First-principles data

formula & symmetry & case & functional & result \\
\hline
Mn2PI & Cm & -3% uniaxial strain along [100] & DFT (PBE) & maximum first-shell bond length around iodine 3.149 Å; average transverse strain 0.311 % \\
α-BeI2 & Ibam & +1.6% uniaxial strain along [001] & PBE+D3(BJ) & maximum first-shell bond length around iodine 2.422 Å; average transverse strain -0.283 % \\
Sb$_2$SSeI$_2$ & #31 & -3% isotropic strain within the (001) plane & PBE+D3(BJ) & maximum first-shell bond length around iodine 3.154 Å; out-of-plane strain ε$_⊥$ for the (001) orientation 3.359 % \\
Ge$_2$SbS$_2$I$_3$ & #63 & pressure: 1 GPa & rev-vdW-DF2 & maximum first-shell bond length around iodine 3.342 Å; volume change -3.465 % \\
ordered Zr$_{0.5}$Ti$_{0.5}$I$_4$ & #5 & -1% isotropic strain within the (100) plane & r²SCAN+D3(BJ) & maximum first-shell bond length around iodine 3.023 Å; out-of-plane strain ε$_⊥$ for the (100) orientation 0.393 % \\
Rb$_{12}$IClBr$_{10}$ & #12 & pressure: 1.5 GPa & DFT (r2SCAN) & maximum first-shell bond length around iodine 4.068 Å; volume change -7.057 % \\
CuFeI4 & Cm & -3% biaxial strain in the (001) plane & rev-vdW-DF2 & maximum first-shell bond length around iodine 2.813 Å; out-of-plane strain ε$_⊥$ for the (001) orientation 2.250 % \\
calcium iodide & #58 & under uniaxial strain of +1.6% in the [010] direction & DFT (PBEsol) & maximum first-shell bond length around iodine 3.137 Å; average transverse strain -0.646 % \\
SrBiO2I & Cmcm & -0.5% biaxial strain in the (010) plane & DFT (PBEsol) & maximum first-shell bond length around iodine 4.576 Å; out-of-plane strain ε$_⊥$ for the (010) orientation 0.535 % \\
demicheleite-(I) (bismuth sulfoiodide) & #62 & under uniaxial strain of +3% in the [010] direction & PBE+D3(BJ) & maximum first-shell bond length around iodine 3.223 Å; average transverse strain -1.313 % \\
CdGeI$_4$ & #6 & under uniaxial strain of -0.75% in the [010] direction & PBE+D3(BJ) & maximum first-shell bond length around iodine 3.017 Å; average transverse strain 0.213 % \\
CsRbI8 & Pc & +2% biaxial strain in the (001) plane & DFT (PBE) & maximum first-shell bond length around iodine 3.275 Å; out-of-plane strain ε$_⊥$ for the (001) orientation -1.145 % \\
HgPNI$_2$ & #38 & pressure: 1 GPa & rev-vdW-DF2 & maximum first-shell bond length around iodine 3.014 Å; volume change -7.584 % \\
silver bismuth tetraiodide & #74 & - & DFT (r2SCAN) & maximum first-shell bond length around iodine 3.265 Å \\
Ni$_2$PI & #8 & +3.6% isotropic strain within the (001) plane & DFT (PBE) & maximum first-shell bond length around iodine 2.542 Å; out-of-plane strain ε$_⊥$ for the (001) orientation -3.291 % \\
SbVCl$_4$I$_4$ & #47 & - & PBE+D3(BJ) & maximum first-shell bond length around iodine 2.970 Å \\
CuInPI & #24 & -3% isotropic strain within the (100) plane & DFT (PBEsol) & maximum first-shell bond length around iodine 2.962 Å; out-of-plane strain ε$_⊥$ for the (100) orientation 3.868 % \\
nickel iodide & #12 & under uniaxial strain of -0.8% in the [100] direction & rVV10 & maximum first-shell bond length around iodine 2.773 Å; average transverse strain 0.225 % \\